TASK run on interstitial H near the a-HfO2/a-InGaZn4O7 interface, on the a-InGaZn4O7 side, 6.4 Å from interface 2, bonds: 1 O at charge +1, 1 Ga at charge -1 (remark: one site in one model; the same calculation in HSE06 missed its lab check) finished: U_eff (q = 0) = -4.22 eV
TASK run on near-interface O vacancy in a-Al2O3/β-Ga2O3(-201), within a-Al2O3, 1.0 Å beyond interface 2, first shell of 3 Al (remark: one site in one model; a lower structure may be missing; the same calculation in HSE06 missed its lab check) finished: U_eff (q = +1) = -0.89 eV